DFT results

| formula | system | functional | remark | result |
|---|---|---|---|---|
| diamond(111), with one H on each top C atom | etch step (*C)3CH + CF3(g) → (*C)3C• + CHF3(g) (CF3• taking H), 0.88 nm² cell | RPBE//r2SCAN+rVV10 | r2SCAN+rVV10 missed its lab check on barriers; semilocal DFT tends to lower or remove radicals' barriers | intrinsic activation barrier (referenced to the adsorbed reactants) 0.34 eV; TS energy relative to isolated reactants 0.40 eV; Ea,rev (from adsorbed products) 0.70 eV; largest forward energy span between any two states of the reaction profile, including desorption 0.40 eV |
| α-AlF3(01-12) at its fivefold site | ligand transfer F* + CCl4 → Cl* + CFCl3, which hands Cl to a top Al atom (originally bonded to 5 F), 1.92 nm² cell | RPBE//r2SCAN+rVV10 | r2SCAN+rVV10 missed its lab check on barriers; the saddle may be that of another motion | ΔE‡ relative to the adsorbed state 0.76 eV; transition state energy with respect to the separated reactants 1.15 eV; reverse activation barrier relative to the adsorbed products 0.05 eV |
| bare amorphous Al2O3 | etch step *AlF + HF(g) → *AlF-F + H (on 1 O) (HF splitting its H-F bond; once the site has reacted with 1 HF), at a site with one Al that starts bonded to F at 1.66, O at 1.71, O at 1.79 and O at 1.83 Å, 1.11 nm² cell | HSE06-D3(BJ)//r2SCAN+rVV10 | not checked against measurements; one patch of a glass that a learned potential made | intrinsic activation barrier (referenced to the adsorbed reactants) 0.27 eV; TS energy relative to isolated reactants -0.58 eV; ΔE‡_rev 0.52 eV |
| bare tetragonal SrTiO3(001), TiO2-ended | etch step *OH + *OH → *O + H2O(g) (H2O forming from OH and a neighbouring OH; once the site has reacted with 2 HCl), 1.21 nm² cell | ωB97M-V//r2SCAN+rVV10 | not checked against measurements; the initial surface may have a lower form | ΔE‡ 1.00 eV; reverse activation barrier relative to the adsorbed products 0.22 eV |
| slab of Ge(110) whose top-layer atoms are each capped with one F | etch step (*Ge)(*GeF)GeF2 + HF(g) → (*Ge)GeF3 + *GeHF (HF breaking the Ge-Ge chain bond; once the site has reacted with 1 F2), periodic slab with a lateral area of 1.36 nm² | RPBE//r2SCAN+rVV10 | r2SCAN+rVV10 missed its lab check on barriers | intrinsic activation barrier (referenced to the adsorbed reactants) 1.46 eV; TS energy relative to isolated reactants 1.39 eV; ΔE‡_rev 0.97 eV |
| amorphous SiO2 (4.1 F nm⁻²) | ligand transfer F* + In(CH3)3 → CH3* + InF(CH3)2, which hands CH3 to a top Si atom (originally bonded to 3 O and 1 F), lateral cell area of 1.45 nm² | rev-vdW-DF2//r2SCAN+rVV10 | r2SCAN+rVV10 missed its lab check on barriers; one patch of a glass that a learned potential made; the surface is metastable, as it has a lower form | ΔE‡ relative to the adsorbed state 1.26 eV; transition state energy with respect to the separated reactants 0.70 eV; reverse activation barrier relative to the adsorbed products 1.27 eV; effective activation energy Ea,eff (largest uphill climb from any state to a later one, desorption included) 1.26 eV |
| H12Si108 model of a-Si:H with 10% H | reaction Si-H + CH3OH → Si-OCH3 + H2 of one molecule with one Si-H bond, cleaving one typical 1.5 Å bond, attacked Si center with r_Si–H = 1.50 Å and r_Si–Si = 2.38/2.39/2.41 Å, leaving H coordinated by 1 Si | r2SCAN+rVV10 | barely checked against measurements; a learned potential made the glass; probably about 0.2 eV too low, to judge by coupled cluster on molecules | reaction barrier measured from the molecule's most stable state beside the bond 2.49 eV |
| otherwise bare GaP(110) | reaction In(CH3)2* → InCH3* + CH3* (decomposition of an adsorbed fragment; the group's CH3 moves to a surface Ga atom that is three or more bonds from its site, and its In atom bonds to a surface Ga atom that is three or more bonds from its site) at two bonded surface atoms (Ga-CH3 and P-In(CH3)2), 1.25 nm² slab cell | r2SCAN+rVV10 | this method missed its lab check on barriers | forward reaction barrier, Ea,fwd 0.44 eV; backward reaction barrier 0.24 eV |
| Hf2Si2O5N2 in non-crystalline form | reaction Si-N + HCl → Si-Cl + H-N of one molecule with one Si-N bond, single site selected for low ETS, d(Si–N) = 1.75 Å, attacked Si bonded to 2 O + 2 N, leaving N to 3 Si, ∠Si–N–Si = 110° and 120° from this bond | rev-vdW-DF2 on r2SCAN+rVV10 geometries | barely checked against measurements; a learned potential made the glass; other bonds change too; probably about 0.2 eV too low, to judge by coupled cluster on molecules; the search is unsure in glasses with a metal; includes the molecule's move from another atom, where it may react more easily; the attacked bond doesn't fully break; a higher saddle may lie on the way | reaction barrier measured from the molecule's most stable state beside the bond 0.42 eV |
| (0001) surface of β-Si3N4 covered with NH2 (6.0 nm⁻²) and NH (6.0 nm⁻²) | reaction N-H* + TiF4 → N-TiF3* + HF (first ligand exchange), periodic cell with a 1.50 nm² cross section | HSE06-D3(BJ)//r2SCAN+rVV10 with a ωB97M-V cluster correction | r2SCAN+rVV10 missed its lab check on barriers | transition-state energy above the adsorbed reactants 1.44 eV; TS energy relative to isolated reactants 0.19 eV; activation barrier for the reverse reaction, starting from the adsorbed products 0.00 eV; maximum rise in energy from any state to a later one on the full reaction and desorption profile 1.54 eV |
| adsorbate-free AlN(10-10) | reaction GeH4(g) → GeH3* + H* (dissociative adsorption; GeH3 goes to the Al atom and H to the N atom) at two top atoms that face each other across a trough (bare Al and bare N), 1.23 nm² slab cell | ωB97M-V//r2SCAN+rVV10 | r2SCAN+rVV10 missed its lab check on barriers | transition-state energy relative to the adsorbed state 0.55 eV; ETS relative to separated reactants -0.02 eV; backward reaction barrier 1.91 eV |
| otherwise bare GaAs(110) | reaction C2H5* + H* → C2H6(g) (recombinative desorption) at two top atoms that face each other across a trough (Ga-C2H5 and As-H), 1.35 nm² slab cell | r2SCAN+rVV10 | this method missed its lab check on barriers | forward reaction barrier, Ea,fwd 1.04 eV; Ea,rev (from adsorbed products) 1.85 eV |
| dimerized Si0.5Ge0.5(100)-(2×1) with all dimer atoms singly capped by chlorine | etch step (*Ge)2SiCl2 + Cl2(g) → (*Ge)SiCl3 + *GeCl (Cl2 breaking the Si-Ge back bond; once the site has reacted with 1 Cl2), at the Si atom initially bonded to two Cl (2.03, 2.09 Å) and two Ge (2.37, 2.43 Å), 2.43 Å bond cleaved, 1.22 nm² surface cell | HSE06-D3(BJ)//r2SCAN+rVV10 | r2SCAN+rVV10 missed its lab check on barriers; a lower path may exist; includes the strain of a crowded layer; one random arrangement of the alloy | intrinsic activation barrier (referenced to the adsorbed reactants) 0.62 eV; TS energy relative to isolated reactants 0.38 eV; ΔE‡_rev 2.53 eV; overall barrier height (largest energy of any state relative to any preceding state) 0.62 eV |
| W(110) with 0.9 F/nm² on the terrace | etch step *WOF + *F → WOF2(g) (the W is an adatom, and takes F from the terrace), lateral cell area of 1.13 nm² | rev-vdW-DF2//r2SCAN+rVV10 | not checked against measurements; a higher saddle may lie on the way | ΔE‡ 0.49 eV; reverse activation barrier relative to the adsorbed products 0.16 eV |
| H/InN(0001) | reaction Ga(CH3)3(g) + H* → Ga(CH3)2* + CH4(g) (exchange with a surface group; the molecule's C atom bonds to the surface group's H atom, and the rest of the molecule stays on the surface) at a surface In atom, three out of four top-layer atoms carry H, 1.30 nm² simulation cell | rev-vdW-DF2//r2SCAN+rVV10 | not checked against measurements; the barrier may be largely the molecule's release from another site | transition-state energy relative to the adsorbed state 1.11 eV; ETS relative to separated reactants 0.27 eV; Ea,rev (from adsorbed products) 1.84 eV |
| Si(100)-2×1 fully terminated by H–Si–Si–H dimers | reaction Si-H* + Ta(NtBu)(NEt2)3 → Si-Ta(NtBu)(NEt2)2* + HNEt2 (ligand exchange on a hydrogen-ended surface), periodic cell with a 1.18 nm² cross section | HSE06-D3(BJ)//r2SCAN+rVV10 | not checked against measurements; crowded by its periodic images | transition-state energy above the adsorbed reactants 0.74 eV; TS energy relative to isolated reactants -0.39 eV; activation barrier for the reverse reaction, starting from the adsorbed products 0.40 eV |